Calculated properties

Within r²SCAN, calcium iridium oxide (CaIrO4) (space group P21) is found to have a states at the Fermi level per eV per atom of its element (Ca 3d) of 0.009, a states at the Fermi level per eV per atom of its element (Ir 5d) of 0.20 and a states at the Fermi level per eV per atom of its element (O 2p) of 0.078.
intermetallic CrNi3Pd4 (space group C2/m) was studied in r²SCAN, where its states at the Fermi level per eV per atom of its element (Cr 3d) equals 1.15, its states at the Fermi level per eV per atom of its element (Ni 3d) equals 1.29 and its states at the Fermi level per eV per atom of its element (Pd 4d) equals 0.61.
Within r²SCAN, praseodymium cobalt boride (PrCo4B4) (space group P42/n) is found to have a states at the Fermi level per eV per atom of its element (Pr 5d) of 0.28, a states at the Fermi level per eV per atom of its element (Co 3d) of 0.30 and a states at the Fermi level per eV per atom of its element (B 2p) of 0.12.
Within r²SCAN, intermetallic Ni2Pd6Ag (space group P-6m2) is found to have a states at the Fermi level per eV per atom of its element (Ni 3d) of 0.53, a states at the Fermi level per eV per atom of its element (Pd 4d) of 0.65 and a states at the Fermi level per eV per atom of its element (Ag 4d) of 0.040.
Within r²SCAN, intermetallic ScCo4Al8 (space group I4/mmm) is found to have a states at the Fermi level per eV per atom of its element (Sc 3d) of 0.63, a states at the Fermi level per eV per atom of its element (Co 3d) of 0.96 and a states at the Fermi level per eV per atom of its element (Al 3p) of 0.24.
Within r²SCAN, Ba5Si2Sb (space group I4/mcm) is found to have a states at the Fermi level per eV per atom of its element (Ba 5d) of 0.019, a states at the Fermi level per eV per atom of its element (Si 3p) of 0.027, a states at the Fermi level per eV per atom of its element (Sb 5s) of 0.00 and a states at the Fermi level per eV per atom of its element (Sb 5p) of 0.005.
Within r²SCAN, intermetallic SrCa3 (space group C2/m) is found to have a states at the Fermi level per eV per atom of its element (Sr 4d) of 0.40 and a states at the Fermi level per eV per atom of its element (Ca 3d) of 0.22.
Within r²SCAN, B2 zirconium cobalt is found to have a states at the Fermi level per eV per atom of its element (Zr 4d) of 0.66.
cerium zinc silicide (CeZnSi) (space group P-6m2) was studied in r²SCAN, where its states at the Fermi level per eV per atom of its element (Ce 5d) equals 1.19, its states at the Fermi level per eV per atom of its element (Ce 4f) equals 0.89, its states at the Fermi level per eV per atom of its element (Zn 3d) equals 0.016 and its states at the Fermi level per eV per atom of its element (Si 3p) equals 0.13.
In2Ir2CoFeHf2 (space group P-4m2) was studied in r²SCAN, where its states at the Fermi level per eV per atom of its element (Hf 5d) equals 0.27, its states at the Fermi level per eV per atom of its element (Fe 3d) equals 0.63, its states at the Fermi level per eV per atom of its element (Co 3d) equals 0.16, its states at the Fermi level per eV per atom of its element (Ir 5d) equals 0.24, its states at the Fermi level per eV per atom of its element (In 5s) equals 0.019 and its states at the Fermi level per eV per atom of its element (In 5p) equals 0.17.
intermetallic MnFeGa12 (space group Pm) was studied in r²SCAN, where its states at the Fermi level per eV per atom of its element (Mn 3d) equals 0.93, its states at the Fermi level per eV per atom of its element (Fe 3d) equals 0.98, its states at the Fermi level per eV per atom of its element (Ga 4s) equals 0.055 and its states at the Fermi level per eV per atom of its element (Ga 4p) equals 0.24.
intermetallic BaSrCu (space group Pm) was studied in r2SCAN+rVV10, where its states at the Fermi level per eV per atom of its element (Ba 5d) equals 0.76, its states at the Fermi level per eV per atom of its element (Sr 4d) equals 0.51 and its states at the Fermi level per eV per atom of its element (Cu 3d) equals 0.039.
Within r²SCAN, intermetallic FeRuAl2 (space group I4/mmm) is found to have a states at the Fermi level per eV per atom of its element (Fe 3d) of 1.48, a states at the Fermi level per eV per atom of its element (Ru 4d) of 0.78 and a states at the Fermi level per eV per atom of its element (Al 3p) of 0.12.
intermetallic Ba3Cu (space group Cmcm) was studied in r2SCAN+rVV10, where its states at the Fermi level per eV per atom of its element (Ba 5d) equals 0.59 and its states at the Fermi level per eV per atom of its element (Cu 3d) equals 0.031.
Within r²SCAN, Ca5In2Sb (space group I4/mcm) is found to have a states at the Fermi level per eV per atom of its element (Ca 3d) of 0.48, a states at the Fermi level per eV per atom of its element (In 5s) of 0.016, a states at the Fermi level per eV per atom of its element (In 5p) of 1.12, a states at the Fermi level per eV per atom of its element (Sb 5s) of 0.010 and a states at the Fermi level per eV per atom of its element (Sb 5p) of 0.22.
Within r2SCAN+rVV10, intermetallic BaSrAu (space group I4mm) is found to have a states at the Fermi level per eV per atom of its element (Ba 5d) of 0.87, a states at the Fermi level per eV per atom of its element (Sr 4d) of 0.74 and a states at the Fermi level per eV per atom of its element (Au 5d) of 0.054.
intermetallic Ba4Pt (space group Cmce) was studied in r2SCAN+rVV10, where its states at the Fermi level per eV per atom of its element (Ba 5d) equals 0.54 and its states at the Fermi level per eV per atom of its element (Pt 5d) equals 0.053.
Within r²SCAN, intermetallic MgNbFeIr (space group F-43m) is found to have a states at the Fermi level per eV per atom of its element (Nb 4d) of 0.34, a states at the Fermi level per eV per atom of its element (Fe 3d) of 1.10 and a states at the Fermi level per eV per atom of its element (Ir 5d) of 0.28.
Within r2SCAN+rVV10, barium iron boride (BaFeB) (space group P4/nmm) is found to have a states at the Fermi level per eV per atom of its element (Ba 5d) of 0.70, a states at the Fermi level per eV per atom of its element (Fe 3d) of 0.87 and a states at the Fermi level per eV per atom of its element (B 2p) of 0.12.
B35 SnCo was studied in r²SCAN, where its states at the Fermi level per eV per atom of its element (Co 3d) equals 0.70, its states at the Fermi level per eV per atom of its element (Sn 5s) equals 0.033 and its states at the Fermi level per eV per atom of its element (Sn 5p) equals 0.24.
Within r²SCAN, intermetallic Y2ScZn (space group P4mm) is found to have a states at the Fermi level per eV per atom of its element (Y 4d) of 0.96, a states at the Fermi level per eV per atom of its element (Sc 3d) of 0.91 and a states at the Fermi level per eV per atom of its element (Zn 3d) of 0.009.
Within r²SCAN, intermetallic NiPt3 (space group P-6m2) is found to have a states at the Fermi level per eV per atom of its element (Ni 3d) of 0.50 and a states at the Fermi level per eV per atom of its element (Pt 5d) of 0.89.
Within r²SCAN, intermetallic FeNiRh4In2 (space group P4/mmm) is found to have a states at the Fermi level per eV per atom of its element (Fe 3d) of 0.20, a states at the Fermi level per eV per atom of its element (Ni 3d) of 0.43, a states at the Fermi level per eV per atom of its element (Rh 4d) of 0.24, a states at the Fermi level per eV per atom of its element (In 5s) of 0.019 and a states at the Fermi level per eV per atom of its element (In 5p) of 0.10.
intermetallic Ba4CaMg3 (space group Pmmm) was studied in r²SCAN, where its states at the Fermi level per eV per atom of its element (Ba 5d) equals 0.97 and its states at the Fermi level per eV per atom of its element (Ca 3d) equals 0.42.